Calculated properties

We ran ωB97M-V//ωB97X-D3(BJ) on gaseous Rh(OH)2 (name: dihydroxorhodium) and found that its Rh(4d) character of the attached electron's orbital at the anion's equilibrium geometry is 61 %, its Rh(5s) character of the attached electron's orbital at the anion's equilibrium geometry is 32 %, its O(2p) character of the attached electron's orbital at the anion's equilibrium geometry is 5 % and its excess-electron orbital RMS radius (optimised anion) is 1.4 Å.
When gaseous RhCl(PF3) (name: chloro(trifluorophosphine)rhodium) is calculated with ωB97M-V//ωB97X-D3(BJ), the Rh(4d) character of the attached electron's orbital at the anion's equilibrium geometry is 56 %, the Rh(5s) character of the attached electron's orbital at the anion's equilibrium geometry is 32 %, the Cl(3p) character of the attached electron's orbital at the anion's equilibrium geometry is 4 % and the excess-electron orbital RMS radius (optimised anion) is 1.6 Å.
We ran ωB97M-V//ωB97X-D3(BJ) on gaseous RhCl2Br (name: bromodichlororhodium) (remark: a ground state's spin is unsure) and found that its Rh(4d) character of the attached electron's orbital at the anion's equilibrium geometry is 71 %, its Br(4p) character of the attached electron's orbital at the anion's equilibrium geometry is 17 %, its Cl(3p) character of the attached electron's orbital at the anion's equilibrium geometry is 11 % and its excess-electron orbital RMS radius (optimised anion) is 1.6 Å.
When gaseous RhBr3 (name: rhodium tribromide) is calculated with ωB97M-V//ωB97X-D3(BJ) (remark: a ground state's spin is unsure), the Rh(4d) character of the attached electron's orbital at the anion's equilibrium geometry is 72 %, the Br(4p) character of the attached electron's orbital at the anion's equilibrium geometry is 28 % and the excess-electron orbital RMS radius (optimised anion) is 1.7 Å.